{"formula": "BiTeO4", "sg": "C2", "case": "Ge substituting for Bi (site 3 of 3), 1 in 4", "xc": "hybrid DFT (HSE06)", "remark": "doubtful", "theoretical width of the largest electronic gap close to EF [eV]": 1.222}
{"formula": "trigonal Zr9Si15GeC23", "sg": "No. 157", "xc": "hybrid DFT (HSE06)", "theoretical width of the largest electronic gap close to EF [eV]": 0.952, "theoretical E_LUMO − E_HOMO [eV]": 0.952}
{"formula": "orthorhombic Cu2SiO3", "sg": "No. 36", "case": "Ga replacing Si, 1 in 6", "xc": "HLE16", "theoretical width of the largest electronic gap close to EF [eV]": 2.358, "theoretical E_LUMO − E_HOMO [eV]": 0.000}
{"formula": "orthorhombic AlInB2P4", "sg": "No. 25", "case": "Mg replacing In, 1 in 4", "xc": "DFT (LDA)", "remark": "doubtful: the k-points may have missed a band edge, or a crossing of bands", "theoretical width of the largest electronic gap close to EF [eV]": 0.259}
{"formula": "rhombohedral LaCaAsSe", "sg": "No. 160", "case": "neutral vacancy on the Ca sublattice, 28-atom cell", "xc": "DSH", "theoretical width of the largest electronic gap close to EF [eV]": 0.735, "theoretical E_LUMO − E_HOMO [eV]": 0.723, "cell spin magnetic moment [μ_B]": 2, "maximum local spin moment [μ_B]": 0.259}
{"formula": "monoclinic ZnHgMg2Te4", "sg": "No. 6", "xc": "EV93", "theoretical width of the largest electronic gap close to EF [eV]": 1.079, "theoretical E_LUMO − E_HOMO [eV]": 1.079}
{"formula": "monoclinic TiS3 (titanium trisulphide)", "sg": "No. 11", "case": "Ru replacing Ti, 1 in 8", "lab value": "undoped TiS3 (P21/m): band gap = 1.3 eV", "xc": "rVV10", "theoretical width of the largest electronic gap close to EF [eV]": 0.658, "theoretical E_LUMO − E_HOMO [eV]": 0.658}
{"formula": "orthorhombic Zn4SSe3", "sg": "No. 38", "case": "Cd replacing Zn (next to 4 Se), 1 in 16", "xc": "DFT-PBEsol", "theoretical width of the largest electronic gap close to EF [eV]": 1.204, "theoretical E_LUMO − E_HOMO [eV]": 1.204}
{"formula": "BaLaNiBiO6", "sg": "Cm", "case": "P substituting for Bi, 1 in 4", "xc": "DFT (r2SCAN)", "theoretical width of the largest electronic gap close to EF [eV]": 0.430, "theoretical E_LUMO − E_HOMO [eV]": 0.430}
{"formula": "CaSbO4", "sg": "P-1", "case": "S substituting for O (site 2 of 4), 1 in 16", "xc": "hybrid DFT (HSE06)", "theoretical width of the largest electronic gap close to EF [eV]": 4.126, "theoretical E_LUMO − E_HOMO [eV]": 4.126}
{"formula": "monoclinic Zn4Mg2S3Se3", "sg": "No. 6", "case": "neutral Zn self-interstitial, 24-atom cell", "xc": "HISS", "theoretical width of the largest electronic gap close to EF [eV]": 1.288, "theoretical E_LUMO − E_HOMO [eV]": 1.194}
{"formula": "rhombohedral TlFrCl3", "sg": "No. 148", "xc": "PBE0-1/3", "remark": "doubtful", "theoretical width of the largest electronic gap close to EF [eV]": 3.425}
{"formula": "cubic Bi4Ge3O12 (bismuth orthogermanate)", "sg": "No. 220", "case": "Cr replacing Bi, 1 in 8", "lab value": "undoped Bi4Ge3O12 (eulytite, I-43d): band gap = 4.1 eV (298 K, approximate value)", "xc": "HSE12s", "theoretical width of the largest electronic gap close to EF [eV]": 4.361, "theoretical E_LUMO − E_HOMO [eV]": 4.361, "cell spin magnetic moment [μ_B]": 3, "maximum local spin moment [μ_B]": 2.559}
{"formula": "orthorhombic Cu2ZnSiS4 (CZSiS)", "sg": "No. 31", "lab value": "band gap = 3.1 eV (wurtz-stannite, indirect, E parallel to c, extrapolated to 0 K)", "xc": "DD-RSH-CAM", "theoretical width of the largest electronic gap close to EF [eV]": 3.279, "theoretical E_LUMO − E_HOMO [eV]": 3.279}
{"formula": "Mg2Pb5S5Se2", "sg": "Cm", "case": "Cl substituting for S (site 5 of 5), 1 in 15", "xc": "hybrid DFT (HSE06)", "theoretical width of the largest electronic gap close to EF [eV]": 0.206, "theoretical E_LUMO − E_HOMO [eV]": 0.000}
{"formula": "orthorhombic SrSeO3 (strontium selenite)", "sg": "No. 62", "case": "S replacing Se, 1 in 8", "xc": "DFT-PBEsol", "theoretical width of the largest electronic gap close to EF [eV]": 3.533, "theoretical E_LUMO − E_HOMO [eV]": 3.533}